DFT results

Crystal, Symmetry, System, Theory, Remark, Fermi contact term for ⁶⁹Ga [MHz], ⁶⁹Ga anisotropic hyperfine parameter b (A∥ = a + 2b) [MHz]
wurtzite GaN, P63mc, "Pt on Ga's site, charge -1, spin 1, about C3v symmetry, nucleus: Ga with 4 N at 1.91 to 1.97 Å, 3.18 Å from the atom with the most spin, mean of 6 alike", HSE06 hybrid DFT, the isotropic part lacks core polarization, -13.3, 0.85